DFT results

formula; symmetry; functional; result
orthorhombic CuAlTeS; Pnma, no. 62; PBE; E_form -0.52 eV atom⁻¹
monoclinic barium lead oxide BaPb2O3; Cm, no. 8; rev-vdW-DF2; "volumetric mass density 8.47 g/cm^3; energy relative to competing phases 87 meV atom⁻¹"
rhombohedral magnesium molybdenum oxide MgMo2O7; R-3m, no. 166; r²SCAN; "volumetric mass density 2.61 g/cm^3; energy relative to competing phases 21 meV atom⁻¹; cohesive energy 5.59 eV atom⁻¹"
monoclinic nickel aluminum fluoride NiAlF6; P21/c, no. 14; r2SCAN+U; "volumetric mass density 3.89 g/cm^3; energy relative to competing phases 20 meV atom⁻¹"
cubic Ru-V-Ga compound Ru2VGa; Fm-3m, no. 225; r²SCAN; E_form -0.55 eV atom⁻¹
tetragonal beryllium vanadium oxide BeV2O6; I4/mmm, no. 139; PBEsol; calculated minimum direct band gap 2.71 eV
tetragonal calcium cadmium fluoride CaCdF4; P4/mmm, no. 123; AFQMC on cohesion (against r2SCAN); AFQMC correction to the cohesive energy -0.09 eV atom⁻¹
tetragonal manganese cobalt carbide Mn2Co2C; P4/mmm, no. 123; PBE; magnetic moment per atom 0.51 μB/atom
InHf2NbO8; P2; r2SCANh; E_form -3.15 eV atom⁻¹
PtS2Br6; P-1; HSE06; calculated E_gap 2.65 eV
PbF3; R-3; r2SCAN+rVV10, harmonic; "lowest zone-center optical phonon frequency from r2SCAN (imaginary modes shown as negative) -28 cm-1; highest Γ-point phonon frequency without LO-TO splitting (r2SCAN) 516 cm-1; ω_min at cell-doubling q-points (r2SCAN, negative if imaginary) -19 cm-1; phonon ω_min (r2SCAN, negative if imaginary, else 0) -28 cm-1; ω_max (r2SCAN) 527 cm-1"
NiO(OH); Pmn21; r²SCAN; "largest atom-resolved magnetic moment 0.96 Bohr magnetons; saturation magnetization 0.40 T; Fermi-level spin polarization magnitude 100 %; energy by which FM order is favored over the best competing order 45 meV per magnetic atom"